First-principles data

Calculations on B2 Ba1 O6 Zn2 (P212121) with DFT-r2SCAN (remark: signs depend on the cell's orientation) yield an ions' part of the Pockels coefficient (r41) of 1.87 pm/V, an ions' part of the Pockels coefficient (r63) of 0.32 pm/V and an ions' part of the Pockels coefficient (r52) of 0.07 pm/V.
Calculations on the zirconium titanium molybdenum oxide ZrTiMoO6 (Pc) with r2SCAN+U and HSE06 yield a static dielectric constant of 47.
Calculations on holes in barium strontium magnesium arsenide BaSrMgAs2 (Cmc21) with HSE06 + SOC yield a highest power factor over relaxation time (with a coefficient of at least 100 microvolt per K, 300 K) of 6.0 ×10¹⁰ W/(m K² s).
Calculations on Ge1 Sc2 Se4 (Fd-3m) with HSE06 + SOC yield a undoped Seebeck coefficient with scattering by density of states (600 K) of 476 μV/K and a undoped Seebeck coefficient with scattering by density of states (900 K) of 370 μV/K.
Calculations on holes in silver fluorosilicate (Ag2SiF6) (C2/m) with r2SCAN + SOC (remark: The holes are so heavy that they may hop rather than move in bands, which the calculation assumes) yield a Seebeck coefficient at 900 K (doping 1e+18 per cm³) of 948 μV/K, a Seebeck coefficient at 900 K (doping 1e+19 per cm³) of 750 μV/K, a Seebeck coefficient at 900 K (doping 1e+20 per cm³) of 552 μV/K and a Seebeck coefficient at 900 K (doping 1e+21 per cm³) of 353 μV/K.
Calculations on NbPt2 intermetallic (Immm) with DFT-r2SCAN yield a highest mode slope of 1.9 cm-1/GPa, a highest mode Gruneisen parameter of 2.61, a least Gruneisen parameter of modes from 50 cm-1 of 2.2 and a bulk modulus of 261 GPa.
Calculations on L21 Ni2TaGa with DFT-r2SCAN yield a formation energy of -0.4 eV/atom.
With r2SCAN + SOC, we obtain for holes in magnesium palladium oxide Mg2PdO4 (Imma) (remark: The undoped crystal's own electrons and holes change the coefficient by 10 μV/K or more up to 10¹⁹ per cm³ at 900 K, and the second set's often at heavier doping and lower temperature too. Those values hang on the gap, and on giving electrons and holes the same relaxation time. r2SCAN usually makes a gap too narrow. HSE06 gives these bands a gap of 2.47 eV) a Seebeck coefficient at 900 K (doping 1e+18 per cm³) of 278 μV/K, a Seebeck coefficient at 900 K (doping 1e+19 per cm³) of 560 μV/K, a Seebeck coefficient at 900 K (doping 1e+20 per cm³) of 374 μV/K and a Seebeck coefficient at 900 K (doping 1e+21 per cm³) of 184 μV/K.
Calculations on neodymium(III) formate (Nd(HCO2)3) (R3m) with DFT-r2SCAN yield a vibrational free energy (50 K) of 154 meV/atom, a vibrational free energy (100 K) of 153 meV/atom, a vibrational free energy (200 K) of 145 meV/atom, a vibrational free energy (298 K) of 131 meV/atom, a vibrational free energy (600 K) of 63 meV/atom and a vibrational free energy (1000 K) of -70 meV/atom.
With r2SCAN+rVV10, we obtain for Cd2 Se1 Te3 Zn2 (C2) (calculated at 300 K) a frequency below which heat is carried in 100 nm grains (50%) of 38 cm-1 and a frequency below which heat is carried in 100 nm grains (90%) of 96 cm-1.
With DFT-r2SCAN, we obtain for the barium lutetium oxide Ba2Lu2O5 (Ima2) a spontaneous polarisation of 29.1 μC/cm², a switching barrier upper bound of 107 meV/atom, a polar well depth upper bound of 107 meV/atom, an ideal switching field upper bound of 52.6 MV/cm and a non-polar reference's energy above the crystal of 107 meV/atom.
With DFT-r2SCAN, we obtain for hexagonal iron germanide (calculated at 300 K) a frequency below which heat is carried (50%) of 94 cm-1 and a frequency below which heat is carried (90%) of 219 cm-1.